First-principles data

With r2SCAN+rVV10, we obtain for an F atom (bonded to 3 Mo of the surface) of adsorbed atomic F on p(2×1)-O/Mo(110) (0.5 ML, threefold hollow) (θ = 0.89 nm⁻²) a shortest F(adsorbate)–Mo(surface) bond length of 2.10 Å, a longest F–Mo bond length to the surface of 2.31 Å and a z coordinate relative to the highest non-hydrogen atom of the slab without adsorbate of 0.3 Å.